Relaxed structures from a DFT study of Ni at the Σ7 (321)[-111] symmetric tilt grain boundary in bcc Mo

They can include metastable forms and reference structures, such as a clean host or a free molecule. Learned potentials proposed many of the starting structures, and made any amorphous part.

A periodic cell (Mo150Ni), relaxed in r2SCAN with the first 20 atoms held:
151
Lattice="7.2764 6.8065 0 -6.3669 6.8065 0 0 0 25.7458" pbc="T T T"
Mo -0.894 1.156 0.536
Mo -4.533 7.961 0.536
Mo -1.804 7.962 0.536
Mo 0.925 7.962 0.536
Mo 3.654 7.962 0.536
Mo -1.869 3.673 0.943
Mo 0.859 3.672 0.943
Mo 3.588 3.673 0.943
Mo -0.05 10.479 0.943
Mo 2.678 10.479 0.943
Mo 0.036 1.312 23.963
Mo -3.602 8.119 23.963
Mo -0.873 8.119 23.963
Mo 1.855 8.119 23.963
Mo 4.584 8.119 23.963
Mo -2.767 5.698 24.999
Mo -0.039 5.698 24.999
Mo 2.69 5.698 24.999
Mo 5.419 5.698 24.999
Mo 1.78 12.504 24.999
Mo -5.47 5.986 2.03
Mo -2.741 5.986 2.03
Mo -0.011 5.988 2.031
Mo 2.717 5.987 2.031
Mo 5.446 5.986 2.029
Mo -0.018 1.666 2.885
Mo -3.652 8.472 2.882
Mo -0.922 8.473 2.884
Mo 1.804 8.473 2.886
Mo 4.53 8.473 2.885
Mo -3.648 4.05 3.617
Mo 1.814 4.05 3.613
Mo -0.918 4.051 3.613
Mo -1.825 10.857 3.618
Mo 0.903 10.857 3.618
Mo -4.573 6.476 4.513
Mo -1.844 6.478 4.514
Mo 0.884 6.48 4.515
Mo 3.612 6.476 4.515
Mo 6.342 6.475 4.517
Mo -1.848 2.105 5.347
Mo 0.888 2.105 5.335
Mo -2.744 8.912 5.337
Mo -0.019 8.915 5.349
Mo 2.702 8.915 5.353
Mo -2.748 4.527 6.162
Mo -0.013 4.524 6.15
Mo 2.718 4.522 6.159
Mo -0.923 11.326 6.166
Mo 1.805 11.325 6.171
Mo -0.018 0.14 7.009
Mo -3.651 6.954 7.011
Mo -0.923 6.961 7.019
Mo 1.802 6.963 7.023
Mo 4.526 6.953 7.019
Mo -0.939 2.568 7.836
Mo 1.821 2.566 7.835
Mo -1.823 9.378 7.865
Mo 0.887 9.383 7.896
Mo 3.61 9.377 7.89
Mo 0.901 5.003 8.645
Mo -4.558 4.976 8.684
Mo -1.837 4.99 8.656
Mo 3.633 4.987 8.673
Mo -0.012 11.788 8.686
Mo -5.454 7.406 9.492
Mo -2.72 7.434 9.52
Mo -0.011 7.445 9.55
Mo 2.717 7.447 9.546
Mo 5.435 7.421 9.521
Mo -0.041 3.004 10.241
Mo 2.779 3.02 10.39
Mo -2.759 3.031 10.466
Mo -0.907 9.829 10.496
Mo 1.812 9.832 10.499
Mo -3.66 5.426 11.102
Mo -0.939 5.418 11.095
Mo 1.792 5.44 11.068
Mo 4.502 5.428 11.097
Mo 0.864 12.222 11.101
Mo -0.917 1.063 12.032
Mo -4.524 7.852 11.988
Mo -1.79 7.891 12.104
Mo 0.939 7.878 12.118
Mo 3.663 7.889 12.107
Mo 0.806 3.327 12.523
Mo -2.756 5.732 13.441
Mo 5.409 5.716 13.436
Mo 1.789 12.559 13.434
Mo 2.681 5.649 13.46
Mo -0.043 5.712 13.469
Mo -1.777 3.221 13.807
Mo -2.712 9.95 13.777
Mo 0.009 9.998 13.778
Mo 2.77 9.994 13.786
Ni 0.96 3.41 14.745
Mo -4.542 7.724 14.913
Mo -1.819 7.673 14.938
Mo 0.919 7.702 14.933
Mo 3.656 7.702 14.902
Mo 6.385 7.735 14.898
Mo -3.639 5.175 15.787
Mo -0.91 5.18 15.845
Mo 4.563 5.191 15.791
Mo 0.917 11.991 15.772
Mo 1.868 5.292 15.885
Mo -0.915 9.601 16.52
Mo 1.815 9.602 16.515
Mo 4.532 9.595 16.54
Mo 2.759 2.794 16.593
Mo -0.055 2.75 16.722
Mo 5.464 7.14 17.429
Mo -5.442 7.156 17.427
Mo -2.719 7.161 17.428
Mo 0.005 7.173 17.444
Mo 2.759 7.182 17.453
Mo -1.826 4.72 18.293
Mo 0.92 4.715 18.308
Mo 3.666 4.707 18.287
Mo 0.017 11.514 18.259
Mo 2.738 11.516 18.262
Mo -0.923 2.275 19.126
Mo 1.836 2.279 19.115
Mo -1.809 9.092 19.098
Mo 0.911 9.097 19.079
Mo 3.635 9.092 19.088
Mo -3.635 6.644 19.946
Mo -0.907 6.646 19.947
Mo 1.829 6.645 19.947
Mo 4.559 6.638 19.949
Mo 0.917 13.442 19.94
Mo -2.726 4.208 20.818
Mo 0.01 4.204 20.819
Mo 2.744 4.202 20.819
Mo -0.895 11.011 20.812
Mo 1.828 11.01 20.805
Mo 0.912 1.789 21.593
Mo -2.721 8.597 21.594
Mo 0.006 8.597 21.588
Mo 2.729 8.598 21.587
Mo 5.458 8.596 21.59
Mo -4.551 6.118 22.446
Mo -1.821 6.117 22.448
Mo 3.638 6.117 22.449
Mo 6.368 6.114 22.448
Mo 0.909 6.118 22.45
Mo -0.918 3.734 23.421
Mo 1.811 3.734 23.419
Mo -1.825 10.539 23.418
Mo 0.901 10.54 23.417
Mo 3.629 10.539 23.413

A periodic cell (Mo149Ni), relaxed in r2SCAN with the first 20 atoms held:
150
Lattice="7.2764 6.8065 0 -6.3669 6.8065 0 0 0 25.7458" pbc="T T T"
Mo -0.894 1.156 0.536
Mo -4.533 7.961 0.536
Mo -1.804 7.962 0.536
Mo 0.925 7.962 0.536
Mo 3.654 7.962 0.536
Mo -1.869 3.673 0.943
Mo 0.859 3.672 0.943
Mo 3.588 3.673 0.943
Mo -0.05 10.479 0.943
Mo 2.678 10.479 0.943
Mo 0.036 1.312 23.963
Mo -3.602 8.119 23.963
Mo -0.873 8.119 23.963
Mo 1.855 8.119 23.963
Mo 4.584 8.119 23.963
Mo -2.767 5.698 24.999
Mo -0.039 5.698 24.999
Mo 2.69 5.698 24.999
Mo 5.419 5.698 24.999
Mo 1.78 12.504 24.999
Mo -5.477 6.007 2.046
Mo -2.748 6.008 2.045
Mo -0.02 6.007 2.046
Mo 2.71 6.007 2.045
Mo 5.438 6.008 2.046
Mo -0.024 1.701 2.897
Mo -3.662 8.507 2.897
Mo -0.934 8.508 2.897
Mo 1.795 8.507 2.897
Mo 4.524 8.508 2.897
Mo -3.652 4.089 3.637
Mo -0.924 4.089 3.638
Mo 1.804 4.088 3.638
Mo -1.834 10.894 3.638
Mo 0.895 10.895 3.638
Mo -4.582 6.528 4.539
Mo -1.855 6.528 4.54
Mo 0.874 6.528 4.539
Mo 3.602 6.528 4.538
Mo 6.332 6.528 4.538
Mo -1.853 2.167 5.376
Mo 0.877 2.167 5.375
Mo -2.764 8.972 5.376
Mo -0.034 8.972 5.375
Mo 2.695 8.973 5.376
Mo -2.753 4.587 6.195
Mo -0.026 4.587 6.194
Mo 2.703 4.587 6.192
Mo -0.933 11.396 6.191
Mo 1.797 11.394 6.191
Mo 4.519 7.035 7.049
Mo -0.026 0.231 7.052
Mo -3.665 7.034 7.056
Mo -0.94 7.034 7.052
Mo 1.786 7.035 7.052
Mo -0.941 2.656 7.924
Mo 1.788 2.659 7.928
Mo -1.851 9.464 7.921
Mo 0.876 9.466 7.922
Mo 3.606 9.464 7.923
Mo -4.568 5.066 8.7
Mo -1.844 5.067 8.703
Mo 0.881 5.067 8.698
Mo 3.61 5.069 8.688
Mo -0.02 11.876 8.691
Mo -5.475 7.544 9.567
Mo -2.744 7.547 9.577
Mo -0.03 7.547 9.574
Mo 2.702 7.55 9.559
Mo 5.435 7.546 9.562
Mo -0.021 3.107 10.545
Mo 2.721 3.113 10.543
Mo -0.917 9.93 10.532
Mo 1.814 9.909 10.546
Mo -2.741 3.103 10.55
Mo -3.695 5.53 11.09
Mo -0.974 5.536 11.089
Mo 1.758 5.528 11.081
Mo 4.489 5.548 11.058
Mo 0.857 12.339 11.077
Mo -0.899 1.101 12.135
Mo -4.534 7.936 12.131
Mo 0.911 7.932 12.128
Mo 3.645 7.897 12.144
Mo -1.829 7.984 12.158
Mo 5.41 5.509 13.383
Mo 2.702 5.587 13.385
Mo -2.749 5.663 13.4
Mo -0.024 5.655 13.401
Mo 1.784 12.441 13.396
Mo -1.765 3.118 13.822
Mo 0.902 3.155 13.803
Mo 0.057 9.89 13.84
Mo 2.763 9.943 13.824
Ni -2.752 9.927 14.104
Mo -1.789 7.592 14.922
Mo 0.945 7.586 14.917
Mo 3.654 7.573 14.897
Mo 6.379 7.578 14.889
Mo -4.497 7.653 14.885
Mo -3.622 5.107 15.754
Mo -0.891 5.094 15.763
Mo 1.842 5.09 15.766
Mo 4.56 5.1 15.764
Mo 0.933 11.917 15.757
Mo 0.014 2.713 16.501
Mo -0.899 9.524 16.504
Mo 1.835 9.52 16.507
Mo 4.562 9.516 16.502
Mo 2.743 2.709 16.551
Mo -5.429 7.088 17.396
Mo -2.699 7.088 17.403
Mo 0.034 7.083 17.406
Mo 2.763 7.085 17.404
Mo 5.491 7.092 17.403
Mo -1.794 4.646 18.238
Mo 0.936 4.648 18.243
Mo 0.027 11.455 18.238
Mo 2.757 11.455 18.238
Mo 3.665 4.648 18.252
Mo -0.894 2.23 19.058
Mo 1.831 2.228 19.07
Mo -1.797 9.035 19.066
Mo 0.925 9.036 19.056
Mo 3.656 9.037 19.06
Mo -3.619 6.595 19.915
Mo -0.89 6.593 19.922
Mo 1.838 6.596 19.922
Mo 4.57 6.595 19.917
Mo 0.93 13.402 19.919
Mo -2.71 4.167 20.787
Mo 0.017 4.167 20.793
Mo 2.749 4.168 20.789
Mo -0.887 10.974 20.791
Mo 1.839 10.975 20.786
Mo 0.919 1.757 21.57
Mo -2.719 8.564 21.572
Mo 0.012 8.565 21.572
Mo 2.739 8.565 21.569
Mo 5.467 8.563 21.57
Mo -4.544 6.098 22.435
Mo -1.817 6.099 22.433
Mo 0.914 6.098 22.436
Mo 3.642 6.098 22.435
Mo 6.371 6.098 22.434
Mo -0.914 3.724 23.402
Mo 1.814 3.724 23.407
Mo -1.825 10.531 23.404
Mo 0.905 10.531 23.405
Mo 3.633 10.53 23.405

A slab (Mo149Ni), relaxed in r2SCAN with the first 20 atoms held:
150
Lattice="7.2764 6.8065 0 -6.3669 6.8065 0 0 0 37.22" pbc="T T F"
Mo 0.014 1.483 17.141
Mo -3.624 8.29 17.141
Mo -0.895 8.29 17.141
Mo 1.833 8.29 17.141
Mo 4.562 8.29 17.141
Mo -2.746 5.765 18.059
Mo -0.018 5.765 18.059
Mo 2.711 5.765 18.059
Mo 5.44 5.765 18.059
Mo 1.801 12.571 18.059
Mo -0.871 1.008 19.441
Mo -4.51 7.814 19.441
Mo -1.781 7.814 19.441
Mo 0.948 7.814 19.441
Mo 3.676 7.814 19.441
Mo -1.858 3.556 19.504
Mo 0.871 3.555 19.504
Mo 3.599 3.556 19.504
Mo -0.039 10.362 19.504
Mo 2.69 10.362 19.504
Mo -2.7 5.77 6.498
Mo -0.022 5.785 6.517
Mo 5.48 5.766 6.508
Mo 1.827 12.573 6.508
Ni 2.707 5.754 6.702
Mo -1.834 3.391 7.246
Mo -0.034 10.195 7.245
Mo 2.703 10.197 7.242
Mo 0.916 3.417 7.269
Mo -2.723 10.15 7.254
Mo -4.536 7.753 7.944
Mo 3.673 7.79 7.944
Mo 6.382 7.753 7.943
Mo 0.953 7.719 7.972
Mo -1.805 7.765 7.952
Mo -3.589 5.331 8.824
Mo -0.872 5.332 8.827
Mo 4.557 5.336 8.795
Mo 0.948 12.136 8.817
Mo 1.823 5.319 8.888
Mo -2.687 2.897 9.649
Mo 2.782 2.902 9.646
Mo 0.038 2.885 9.651
Mo -0.857 9.709 9.652
Mo 1.864 9.704 9.654
Mo -5.417 7.273 10.499
Mo -2.693 7.279 10.499
Mo 0.029 7.281 10.506
Mo 2.767 7.27 10.488
Mo 5.489 7.269 10.491
Mo -1.806 4.831 11.373
Mo 0.925 4.829 11.369
Mo 3.661 4.831 11.373
Mo 0.009 11.641 11.36
Mo 2.741 11.639 11.367
Mo -0.898 2.405 12.195
Mo 1.832 2.403 12.2
Mo -1.808 9.209 12.204
Mo 0.923 9.21 12.199
Mo 3.651 9.204 12.194
Mo -3.629 6.779 13.041
Mo -0.899 6.776 13.036
Mo 1.829 6.779 13.036
Mo 4.557 6.78 13.038
Mo 0.918 13.585 13.036
Mo -2.715 4.348 13.893
Mo 0.016 4.346 13.899
Mo 2.743 4.347 13.891
Mo -0.892 11.155 13.893
Mo 1.834 11.153 13.89
Mo 0.92 1.926 14.705
Mo -2.716 8.734 14.704
Mo 0.012 8.733 14.704
Mo 2.74 8.734 14.705
Mo 5.467 8.732 14.704
Mo -4.546 6.285 15.543
Mo -1.818 6.285 15.544
Mo 0.912 6.285 15.544
Mo 3.64 6.285 15.542
Mo 6.369 6.284 15.541
Mo -0.893 3.863 16.47
Mo 1.837 3.864 16.476
Mo -1.804 10.671 16.473
Mo 0.925 10.671 16.473
Mo 3.653 10.67 16.472
Mo -2.746 5.809 20.866
Mo -0.017 5.809 20.866
Mo 2.712 5.809 20.866
Mo 5.441 5.809 20.866
Mo 1.803 12.616 20.866
Mo 0.009 1.529 21.752
Mo -3.629 8.336 21.752
Mo -0.9 8.335 21.752
Mo 1.829 8.335 21.752
Mo 4.557 8.335 21.752
Mo -3.623 3.905 22.439
Mo -0.895 3.905 22.439
Mo 1.834 3.905 22.439
Mo -1.804 10.711 22.439
Mo 0.924 10.711 22.439
Mo -4.556 6.33 23.366
Mo -1.828 6.33 23.366
Mo 0.901 6.33 23.366
Mo 3.63 6.33 23.366
Mo 6.358 6.33 23.366
Mo -1.824 1.969 24.19
Mo 0.904 1.969 24.19
Mo -2.734 8.775 24.19
Mo -0.005 8.776 24.19
Mo 2.723 8.775 24.19
Mo -2.727 4.384 25.005
Mo 0.001 4.384 25.005
Mo 2.73 4.384 25.005
Mo -0.908 11.19 25.005
Mo 1.821 11.19 25.006
Mo -0.001 0.009 25.859
Mo -3.639 6.816 25.859
Mo -0.91 6.816 25.859
Mo 1.819 6.816 25.859
Mo 4.547 6.816 25.859
Mo -0.888 2.452 26.722
Mo 1.84 2.452 26.722
Mo -1.798 9.258 26.722
Mo 0.931 9.258 26.722
Mo 3.659 9.258 26.722
Mo -4.517 4.877 27.568
Mo -1.789 4.877 27.568
Mo 0.94 4.877 27.568
Mo 3.669 4.877 27.568
Mo 0.031 11.683 27.568
Mo -5.433 7.312 28.402
Mo -2.704 7.312 28.402
Mo 0.025 7.312 28.402
Mo 2.753 7.312 28.402
Mo 5.482 7.312 28.402
Mo -2.727 2.932 29.27
Mo 0.001 2.932 29.27
Mo 2.73 2.932 29.27
Mo -0.908 9.738 29.27
Mo 1.821 9.738 29.27
Mo -3.687 5.357 29.975
Mo -0.959 5.357 29.975
Mo 1.77 5.357 29.975
Mo 4.499 5.357 29.975
Mo 0.861 12.163 29.975
Mo -4.568 7.755 30.719
Mo -1.839 7.755 30.719
Mo 0.89 7.755 30.719
Mo 3.618 7.755 30.719
Mo 6.347 7.755 30.719

A slab (Mo150Ni), relaxed in r2SCAN with the first 20 atoms held:
151
Lattice="7.2764 6.8065 0 -6.3669 6.8065 0 0 0 37.22" pbc="T T F"
Mo 0.014 1.483 17.141
Mo -3.624 8.29 17.141
Mo -0.895 8.29 17.141
Mo 1.833 8.29 17.141
Mo 4.562 8.29 17.141
Mo -2.746 5.765 18.059
Mo -0.018 5.765 18.059
Mo 2.711 5.765 18.059
Mo 5.44 5.765 18.059
Mo 1.801 12.571 18.059
Mo -0.871 1.008 19.441
Mo -4.51 7.814 19.441
Mo -1.781 7.814 19.441
Mo 0.948 7.814 19.441
Mo 3.676 7.814 19.441
Mo -1.858 3.556 19.504
Mo 0.871 3.555 19.504
Mo 3.599 3.556 19.504
Mo -0.039 10.362 19.504
Mo 2.69 10.362 19.504
Mo -2.734 5.774 6.503
Mo -0.006 5.774 6.503
Mo 2.723 5.774 6.503
Mo 5.452 5.774 6.503
Mo 1.813 12.58 6.503
Mo -1.853 3.375 7.245
Mo 0.876 3.375 7.245
Mo 3.605 3.375 7.245
Mo -0.033 10.181 7.245
Mo 2.695 10.181 7.245
Mo -4.537 7.757 7.955
Mo -1.808 7.757 7.955
Mo 0.921 7.757 7.955
Mo 3.649 7.757 7.955
Mo 6.378 7.757 7.955
Mo -3.6 5.328 8.82
Mo -0.872 5.328 8.82
Mo 1.857 5.328 8.82
Mo 4.586 5.328 8.82
Mo 0.947 12.135 8.82
Mo -2.687 2.897 9.653
Mo 0.042 2.897 9.653
Mo 2.77 2.897 9.653
Mo -0.868 9.704 9.653
Mo 1.861 9.704 9.653
Mo -5.423 7.27 10.501
Mo -2.695 7.27 10.501
Mo 0.034 7.27 10.501
Mo 2.763 7.27 10.501
Mo 5.491 7.27 10.501
Mo -1.807 4.831 11.369
Mo 0.922 4.832 11.369
Mo 3.651 4.832 11.369
Mo 0.013 11.638 11.369
Mo 2.741 11.638 11.369
Mo -0.898 2.402 12.2
Mo 1.83 2.402 12.2
Mo -1.808 9.208 12.2
Mo 0.921 9.209 12.2
Mo 3.65 9.209 12.2
Mo -3.63 6.78 13.039
Mo -0.901 6.78 13.039
Mo 1.827 6.78 13.039
Mo 4.556 6.78 13.039
Mo 0.918 13.586 13.039
Mo -2.714 4.347 13.892
Mo 0.015 4.347 13.892
Mo 2.744 4.347 13.892
Mo -0.895 11.154 13.892
Mo 1.834 11.154 13.892
Mo 0.92 1.927 14.705
Mo -2.718 8.734 14.705
Mo 0.011 8.734 14.705
Mo 2.74 8.734 14.705
Mo 5.468 8.734 14.705
Mo -4.545 6.285 15.542
Mo -1.817 6.285 15.543
Mo 0.912 6.285 15.543
Mo 3.641 6.285 15.543
Mo 6.369 6.285 15.542
Mo -0.895 3.864 16.474
Mo 1.834 3.864 16.474
Mo -1.804 10.671 16.473
Mo 0.925 10.671 16.473
Mo 3.653 10.671 16.474
Mo -2.754 5.813 20.867
Mo -0.025 5.814 20.868
Mo 2.704 5.812 20.867
Mo 5.432 5.813 20.867
Mo 1.794 12.618 20.867
Mo 4.547 8.342 21.749
Mo -0.002 1.536 21.751
Mo -3.637 8.342 21.751
Mo -0.908 8.342 21.751
Mo 1.82 8.342 21.752
Mo -3.634 3.912 22.441
Mo -0.904 3.911 22.439
Mo 1.824 3.911 22.442
Mo -1.814 10.717 22.442
Mo 0.913 10.718 22.441
Mo -4.567 6.339 23.366
Mo -1.837 6.337 23.367
Mo 0.892 6.338 23.366
Mo 3.618 6.336 23.366
Mo 6.348 6.337 23.365
Mo -1.835 1.978 24.194
Mo 0.896 1.978 24.186
Mo -2.742 8.783 24.19
Mo -0.016 8.781 24.193
Mo 2.711 8.782 24.191
Mo -2.741 4.398 25.003
Mo -0.008 4.391 25.005
Mo 2.718 4.391 25.011
Mo -0.921 11.198 25.011
Mo 1.807 11.199 25.008
Mo -0.01 0.018 25.859
Mo -3.652 6.829 25.858
Mo -0.922 6.824 25.862
Mo 1.805 6.823 25.864
Mo 4.535 6.818 25.859
Mo -0.916 2.454 26.694
Mo 1.835 2.46 26.72
Mo -1.812 9.268 26.727
Mo 0.913 9.27 26.727
Mo 3.637 9.265 26.719
Mo -4.53 4.889 27.562
Mo -1.804 4.89 27.554
Mo 0.929 4.884 27.581
Mo 3.65 4.885 27.579
Mo 0.02 11.7 27.571
Mo -5.441 7.33 28.408
Mo -2.71 7.316 28.406
Mo 0.016 7.315 28.418
Mo 2.744 7.333 28.395
Mo 5.46 7.313 28.392
Mo -0.062 2.929 29.208
Mo -2.753 2.951 29.249
Mo 2.746 2.939 29.309
Mo 1.798 9.749 29.272
Mo -0.921 9.753 29.273
Mo -3.689 5.36 29.977
Mo -0.958 5.357 30.016
Mo 1.78 5.395 30.031
Mo 4.503 5.39 29.983
Mo 0.854 12.195 29.981
Mo -0.92 1.011 30.731
Mo -1.856 7.742 30.731
Mo 0.891 7.759 30.731
Mo 3.625 7.777 30.712
Mo -4.549 7.758 30.764
Ni 0.982 3.339 31.262

A slab (Mo149Ni), relaxed in r2SCAN with the first 20 atoms held:
150
Lattice="7.2764 6.8065 0 -6.3669 6.8065 0 0 0 37.22" pbc="T T F"
Mo 0.014 1.483 17.141
Mo -3.624 8.29 17.141
Mo -0.895 8.29 17.141
Mo 1.833 8.29 17.141
Mo 4.562 8.29 17.141
Mo -2.746 5.765 18.059
Mo -0.018 5.765 18.059
Mo 2.711 5.765 18.059
Mo 5.44 5.765 18.059
Mo 1.801 12.571 18.059
Mo -0.871 1.008 19.441
Mo -4.51 7.814 19.441
Mo -1.781 7.814 19.441
Mo 0.948 7.814 19.441
Mo 3.676 7.814 19.441
Mo -1.858 3.556 19.504
Mo 0.871 3.555 19.504
Mo 3.599 3.556 19.504
Mo -0.039 10.362 19.504
Mo 2.69 10.362 19.504
Mo -2.734 5.774 6.503
Mo -0.005 5.774 6.503
Mo 2.723 5.774 6.503
Mo 5.452 5.774 6.503
Mo 1.814 12.581 6.503
Mo -1.852 3.375 7.245
Mo 0.876 3.375 7.245
Mo 3.605 3.375 7.245
Mo -0.033 10.181 7.245
Mo 2.696 10.181 7.245
Mo -4.536 7.757 7.955
Mo -1.808 7.757 7.955
Mo 0.921 7.757 7.955
Mo 3.649 7.757 7.955
Mo 6.378 7.757 7.955
Mo -3.6 5.328 8.82
Mo -0.872 5.328 8.82
Mo 1.857 5.328 8.82
Mo 4.586 5.328 8.82
Mo 0.948 12.135 8.82
Mo -2.687 2.897 9.653
Mo 0.042 2.897 9.653
Mo 2.77 2.897 9.653
Mo -0.868 9.704 9.653
Mo 1.861 9.704 9.653
Mo -5.423 7.271 10.501
Mo -2.695 7.271 10.501
Mo 0.034 7.271 10.501
Mo 2.763 7.271 10.501
Mo 5.491 7.271 10.501
Mo -1.807 4.832 11.369
Mo 0.922 4.832 11.369
Mo 3.651 4.832 11.369
Mo 0.013 11.638 11.369
Mo 2.741 11.638 11.369
Mo -0.898 2.402 12.2
Mo 1.831 2.402 12.2
Mo -1.808 9.209 12.2
Mo 0.921 9.209 12.2
Mo 3.649 9.209 12.2
Mo -3.63 6.78 13.039
Mo -0.901 6.78 13.039
Mo 1.827 6.78 13.039
Mo 4.556 6.78 13.039
Mo 0.918 13.586 13.039
Mo -2.714 4.347 13.892
Mo 0.015 4.347 13.891
Mo 2.744 4.347 13.891
Mo -0.894 11.154 13.891
Mo 1.834 11.154 13.892
Mo 0.92 1.928 14.705
Mo -2.718 8.734 14.705
Mo 0.011 8.734 14.705
Mo 2.74 8.734 14.705
Mo 5.468 8.734 14.705
Mo -4.545 6.285 15.543
Mo -1.817 6.285 15.542
Mo 0.912 6.285 15.542
Mo 3.641 6.285 15.542
Mo 6.369 6.285 15.542
Mo -0.895 3.864 16.474
Mo 1.834 3.864 16.474
Mo -1.804 10.67 16.473
Mo 0.925 10.671 16.473
Mo 3.653 10.671 16.473
Mo -2.749 5.812 20.867
Mo -0.023 5.813 20.868
Mo 2.709 5.812 20.863
Mo 5.438 5.812 20.865
Mo 1.801 12.62 20.866
Mo 0.008 1.534 21.752
Mo -3.632 8.34 21.751
Mo -0.902 8.342 21.75
Mo 1.827 8.341 21.752
Mo 4.556 8.342 21.751
Mo -3.627 3.911 22.444
Mo -0.898 3.91 22.438
Mo 1.829 3.91 22.435
Mo -1.807 10.716 22.438
Mo 0.924 10.718 22.439
Mo -4.556 6.336 23.367
Mo -1.831 6.338 23.368
Mo 0.9 6.339 23.367
Mo 3.627 6.338 23.365
Mo 6.357 6.337 23.366
Mo -1.828 1.976 24.194
Mo 0.902 1.98 24.192
Mo -2.733 8.786 24.19
Mo -0.006 8.788 24.188
Mo 2.724 8.786 24.19
Mo -2.726 4.394 25.009
Mo -0.001 4.396 25.008
Mo 2.729 4.393 25
Mo -0.901 11.198 24.997
Mo 1.814 11.203 25.018
Mo -0.002 0.02 25.857
Mo -3.638 6.827 25.863
Mo -0.91 6.831 25.861
Mo 1.812 6.835 25.855
Mo 4.542 6.822 25.859
Mo -0.887 2.474 26.721
Mo 1.832 2.459 26.719
Mo -1.791 9.277 26.732
Mo 0.934 9.267 26.728
Mo 3.663 9.274 26.728
Mo 3.657 4.87 27.495
Mo -4.518 4.895 27.571
Mo -1.789 4.891 27.573
Mo 0.945 4.896 27.573
Mo 0.006 11.706 27.588
Mo -5.424 7.333 28.398
Mo -2.693 7.331 28.405
Mo 0.029 7.324 28.4
Mo 2.779 7.294 28.406
Mo 5.502 7.341 28.392
Mo 2.749 2.979 29.241
Mo -2.751 2.944 29.297
Mo 0.001 2.949 29.281
Mo 1.82 9.741 29.277
Mo -0.9 9.763 29.293
Ni 4.471 5.38 29.768
Mo -3.702 5.382 29.989
Mo -0.944 5.366 29.978
Mo 1.769 5.383 29.972
Mo 0.888 12.177 29.965
Mo 6.324 7.726 30.684
Mo -4.564 7.784 30.697
Mo -1.813 7.763 30.71
Mo 0.912 7.781 30.714
Mo 3.597 7.761 30.699
